First-principles data

Q: What does DFT (PBEsol) give for ZnCsAs (space group P4/nmm)?
A: The lattice constant a is 4.370 Å, the unit-cell edge length c is 8.674 Å, the ρ is 5.477 g/cm3, the average nearest-neighbour interatomic distance is 2.885 Å and the average distance d_avg from Zn to the 4 nearest atoms is 2.597 Å.

Task: estimate the LDA (VWN) result for MnV (space group Pm-3m).
Answer: theoretical band gap 0.00 eV

Q: What does PET-OMAD-S (machine-learned potential) give for Pd3Se (space group I-4)?
A: The modulus of rigidity (Hill average) is 12.55 GPa, the Young's modulus E in the Hill approximation is 36.63 GPa, the stiffness matrix element C11 is 159.6 GPa, the stiffness matrix element C12 is 142.5 GPa, the stiffness matrix element C13 is 145.3 GPa and the stiffness matrix element C33 is 191.6 GPa.

Q: What does r2SCAN meta-GGA give for a two-dimensional (2D) nanosheet of InScTe3 (space group Cmc21) (layer number N = 1) (remark: doubtful: it includes the strain energy of another functional's geometry)?
A: The formation energy from the elements is -0.93 eV/atom.

Task: estimate the TM result for ordered Hf0.2Ti0.8N(110) (space group I4/mmm) (slab thickness = 8.6 Å).
Answer: electron work function 2.56 eV

Q: What does optB86b-vdW give for a neutral Si-on-Te antisite in a sheet of Si2Te (24-atom cell, Si-rich) (remark: doubtful: it includes the strain energy of another functional's geometry)?
A: The E_f is 1.36 eV.

Q: What does r2SCAN meta-GGA give for InY5Se4(100) (space group I4/m) (slab thickness = 9.2 Å)?
A: The electron work function is 2.97 eV.

Task: estimate the AM05 result for ZrGeO4(110) (space group I41/amd) (slab thickness = 4.7 Å).
Answer: CBM depth below vacuum 4.08 eV

Q: What does DFT (PBEsol) give for GaAl3Mg2S4Se4 (space group P1)?
A: The effective mass of electrons is 0.27 m_e.

Task: estimate the DFT (PBEsol) result for the (110) surface of RuIr (space group I41/amd) (8.1 Å film).
Answer: electronic density of states near the Fermi level (within about 0.2 eV) 1.240 states/eV per atom

Task: estimate the PBEsol+DMFT result for Cl_O (site 3 of 5) in MoZnO4 (space group C2/m) (substitution level 1/16).
Answer: largest long-lived d-shell local moment in the paramagnetic state 0.874 Bohr magnetons and highest instantaneous on-site magnetic moment of the d electrons 1.664 Bohr magnetons

Task: estimate the PBE0 result for Sb_In^0 (next to 3 P and 1 Sb) in In5P2As2Sb (space group Cm) (30-atom supercell).
Answer: theoretical largest energy gap near the Fermi level 1.052 eV and theoretical energy of the lowest unoccupied state relative to the highest occupied state 1.052 eV

Task: estimate the DFT (PBEsol) result for S_As^0 in keutschite (Cu2AgAsS4) (40-atom supercell, referenced to the pure elements).
Answer: E_f 1.77 eV

Task: estimate the HSE06 hybrid DFT result for the (100) surface of PtCu3 (space group I4/mmm) (5.6 Å film) (remark: doubtful: it includes the strain energy of another functional's geometry).
Answer: surface energy per unit area 1.59 J m-2

Q: What does HSE06 hybrid DFT give for HgCdBeTe3(010) (space group Cm) (slab thickness = 8.7 Å)?
A: The surface energy per unit area is 0.18 J m-2.

Q: What does DFT-LDA give for a two-dimensional (2D) nanosheet of AsSe2?
A: The CBM depth below vacuum is 4.41 eV.

Task: estimate the HISS result for Cu_Mn in tetragonal MnKF3 (space group I4/mcm) (substitution level 1/8) (remark: doubtful).
Answer: theoretical largest energy gap near the Fermi level 3.973 eV

Q: What does DFT-LDA give for Rh2MgSi(110) (space group Fm-3m) (slab thickness = 10.5 Å) (remark: doubtful: it includes the strain energy of another functional's geometry)?
A: The surface energy per unit area is 1.66 J m-2.

Task: estimate the optB88-vdW result for Pt2Mo(001) (space group Immm) (slab thickness = 16.5 Å) (remark: doubtful: it includes the strain energy of another functional's geometry).
Answer: surface energy per unit area 2.49 J m-2

Task: estimate the r2SCAN+SOC result for In5Ag2Ca (space group Immm).
Answer: electronic density of states near the Fermi level (within about 0.4 eV) 0.296 states/eV per atom

Task: estimate the DFT (PBEsol) result for Nb2Zr2CN3 (space group R3m).
Answer: stiffness matrix element C33 467.5 GPa, stiffness matrix element C44 213.6 GPa, Poisson's ratio (Hill) 0.252, longitudinal acoustic velocity (polycrystalline average) 8.176 km/s, polycrystalline shear wave velocity 4.708 km/s and ΘD (elastic) 693.8 K

Q: What does DFT (PBEsol) give for SnO2 (space group Fd-3m)?
A: The modulus of rigidity (Hill average) is 54.43 GPa, the Young's modulus E in the Hill approximation is 135.6 GPa, the stiffness matrix element C11 is 137.6 GPa, the stiffness matrix element C12 is 64.28 GPa, the stiffness matrix element C44 is 70.95 GPa and the Poisson's ratio (Hill) is 0.245.
In the lab, SnO2 (P42/mnm) shows a shear modulus of 98 GPa (polycrystal, 293 K), a Young's modulus of 263 GPa (298 K) and a Poisson's ratio of 0.291 (polycrystal, 293 K).

Task: estimate the SOGGA result for Co substituting for Ni in IrNi2Sb6 (space group P-31m) (1 in 6).
Answer: electronic density of states near the Fermi level (within about 0.4 eV) 0.372 states/eV per atom

Q: What does SevenNet-0 (machine-learned potential) give for Al3RhRu3Ti (space group P4mm)?
A: The compression modulus is 207 GPa.

Q: What does PET-OMat-S (machine-learned potential) give for ZnCuPd3(110) (space group Cmcm) (slab thickness = 7.9 Å)?
A: The surface energy per unit area is 1.50 J m-2.

Task: estimate the HSE06 hybrid DFT result for ScBaTe3 (space group P-1) (remark: doubtful: it relaxed to a cell whose proportions differ from the given one's by over 8%).
Answer: theoretical largest energy gap near the Fermi level 1.911 eV and theoretical energy of the lowest unoccupied state relative to the highest occupied state 1.911 eV

Q: What does r2SCAN meta-GGA give for Sn2Ge3Si (space group Cm)?
A: The atomic volume is 26.0 Å^3/atom.

Q: What does DFT (PBEsol) give for ZnPdSrGe2(100) (space group I-4m2) (slab thickness = 6.4 Å) (remark: doubtful)?
A: The electronic density of states near the Fermi level (within about 0.2 eV) is 0.513 states/eV per atom.

Task: estimate the r2SCAN+D3(BJ) result for P_i^0 in Al2Ga4P3As3 (space group Pm) (24-atom supercell, referenced to the pure elements) (remark: doubtful: it includes the strain energy of another functional's geometry).
Answer: E_f 3.24 eV

Q: What does DFT-LDA give for O_i^0 in Al3AgAu4Ca2 (space group P-4m2) (30-atom supercell)?
A: The electronic density of states near the Fermi level (within about 0.4 eV) is 0.408 states/eV per atom.

Q: What does DFT (PBEsol) give for Sn substituting for In in InPO4 (space group I41/amd) (1 in 6) (remark: doubtful)?
A: The ΔE_sub is 1.36 eV.

Task: estimate the r2SCAN meta-GGA result for RuYSi (space group P4/nmm).
Answer: electronic density of states near the Fermi level (within about 0.4 eV) 0.590 states/eV per atom